Computed values

Calculations on one impact of a neutral 50 eV Ar atom on H-passivated 2×1 Si(100) surface with each dimer atom capped by a single H (incident at 55° from the normal, on a line that passes 1.07 Å from H 1.4 Å above the top and 1.85 Å from Si at the top, slab at 0 K, depths below the host's highest atom, negative above it) with r2SCAN molecular dynamics (remark: one trajectory, not a mean) yield an E_kin of the projectile at 184.9 fs of 5.23 eV.

With r2SCAN molecular dynamics, we obtain for one impact of a neutral 75 eV Ar atom on monoclinic HfO2(-111) after fluorination to a coverage of 18.3 F/nm² (normal incidence, impact parameters 1.14 Å to F (1.0 Å above the surface) and 1.30 Å to Hf (0.5 Å below), slab at 0 K, depth measured from the topmost host atom, positive inward) (remark: one trajectory, not a mean) an E_kin of the projectile at 22.3 fs of 38.13 eV, an E_kin of the projectile at 23.3 fs of 36.01 eV, an E_kin of the projectile at 102.3 fs of 0.63 eV, an E_kin of the projectile at 356.9 fs of 0.78 eV, an E_kin of the projectile at 578.7 fs of 0.84 eV and an E_kin of the projectile at 806.3 fs of 0.11 eV.

With r2SCAN molecular dynamics, we obtain for one impact of a neutral 50 eV Ar atom on β-Si3N4(0001) surface with 6.0 NH2/nm² and 6.0 NH/nm² (incident along the normal, on a line that passes 1.55 Å from H 0.1 Å above the top and 0.40 Å from H 0.8 Å below the top, slab at 0 K, depths below the host's highest atom, negative above it) (remark: one trajectory, not a mean) an E_kin of the projectile at 0.8 fs of 50.03 eV, an E_kin of the projectile at 5 fs of 49.91 eV, an E_kin of the projectile at 9.2 fs of 49.24 eV, an E_kin of the projectile at 13.4 fs of 46.50 eV, an E_kin of the projectile at 17.7 fs of 37.19 eV and an E_kin of the projectile at 20.3 fs of 28.31 eV.

Calculations on one impact of a neutral 25 eV Kr atom on reconstructed F-terminated a-SiO2 surface (normal incidence, impact line 0.56 Å from a F atom 1.4 Å below the top and 0.92 Å from a Si atom 2.3 Å below the top, slab at 0 K, at peak force on the projectile) with r2SCAN molecular dynamics (remark: the total energy wasn't well conserved; one trajectory, not a mean; a learned potential made the glass) yield a projectile kinetic energy of 15.40 eV.

Calculations on one impact of a neutral 75 eV Ar atom on bare Cu(111) (incident along the normal, aimed at a point 0.1 Å from the middle of the widest gap between the top atoms, on a line that passes 1.36 Å from Cu at the top and 1.47 Å from Cu at the top, slab at 0 K, depths below the host's highest atom, negative above it) with r2SCAN molecular dynamics (remark: one trajectory, not a mean) yield an E_kin of the projectile at 22.7 fs of 40.63 eV, an E_kin of the projectile at 27.3 fs of 41.30 eV, an E_kin of the projectile at 48.4 fs of 2.59 eV, an E_kin of the projectile at 137.6 fs of 1.36 eV, an E_kin of the projectile at 243 fs of 3.57 eV and an E_kin of the projectile at 303.9 fs of 3.84 eV.

With r2SCAN molecular dynamics, we obtain for one impact of a neutral 50 eV Ar atom on uncovered Al(100) substrate (normally incident on a substrate at 0 K, aimed 0.1 Å off the outermost aluminum atom, along a line 0.10 Å from top-layer aluminum and 1.90 Å from aluminum 2.1 Å beneath the top, depths from the outermost substrate atom, negative on the vacuum side) (remark: one trajectory, not a mean) an E_kin of the projectile at 0.8 fs of 50.02 eV, an E_kin of the projectile at 5 fs of 49.96 eV, an E_kin of the projectile at 9.2 fs of 49.48 eV, an E_kin of the projectile at 13.4 fs of 47.30 eV, an E_kin of the projectile at 18 fs of 28.90 eV and an E_kin of the projectile at 19.1 fs of 20.02 eV.

Calculations on one impact of a neutral 50 eV Ar atom on adsorbate-free Si0.5Ge0.5(100) with p(2×2) dimer buckling (normal incidence, impact parameters 0.80 Å to top-layer Ge and 1.81 Å to Ge at depth 1.5 Å, slab at 0 K, depth measured from the topmost host atom, positive inward) with r2SCAN molecular dynamics (remark: one trajectory, not a mean) yield an E_kin of the projectile at 0.8 fs of 49.99 eV, an E_kin of the projectile at 5 fs of 49.86 eV, an E_kin of the projectile at 9.2 fs of 49.13 eV, an E_kin of the projectile at 13.5 fs of 46.07 eV, an E_kin of the projectile at 18 fs of 33.09 eV and an E_kin of the projectile at 20.2 fs of 22.53 eV.

Calculations on one impact of a neutral 15 eV Ar atom on bare amorphous Al2O3 (incident along the normal, aimed at a point 0.1 Å from the highest Al atom, on a line that passes 0.10 Å from Al 0.5 Å below the top and 1.69 Å from O at the top, slab at 0 K, depths below the host's highest atom, negative above it) with r2SCAN molecular dynamics (remark: the total energy wasn't well conserved; one trajectory, not a mean; a learned potential made the glass) yield an E_kin of the projectile at 69.5 fs of 1.24 eV, an E_kin of the projectile at 95.3 fs of 1.26 eV and an E_kin of the projectile at 121.6 fs of 1.25 eV.

With r2SCAN molecular dynamics, we obtain for one impact of a neutral 15 eV Ar atom on bare MgO(100) (incident along the normal, aimed at a point 0.1 Å from the middle of the widest gap between the top atoms, on a line that passes 1.40 Å from O at the top and 1.45 Å from Mg at the top, slab at 0 K, depths below the host's highest atom, negative above it) (remark: the total energy wasn't well conserved; one trajectory, not a mean) an E_kin of the projectile at 1.3 fs of 15.05 eV, an E_kin of the projectile at 8.9 fs of 15.06 eV, an E_kin of the projectile at 16.6 fs of 14.82 eV, an E_kin of the projectile at 24.4 fs of 13.18 eV, an E_kin of the projectile at 33.3 fs of 6.75 eV and an E_kin of the projectile at 35.6 fs of 4.79 eV.

With r2SCAN molecular dynamics, we obtain for one impact of a neutral 25 eV He atom on bare W(100) (incident along the normal, on a line that passes 1.45 Å from W at the top and 1.70 Å from W at the top, slab at 0 K, depths below the host's highest atom, negative above it) (remark: one trajectory, not a mean) an E_kin of the projectile at 13.1 fs of 5.48 eV, an E_kin of the projectile at 31.6 fs of 9.84 eV, an E_kin of the projectile at 49.7 fs of 10.07 eV, an E_kin of the projectile at 67.6 fs of 10.35 eV and an E_kin of the projectile at 82.5 fs of 15.58 eV.